At the r2SCAN level, Al₄CoMnO₈ [F4̄3m] (remark: not the ground state) shows an energy of formation of -2.83 eV per atom.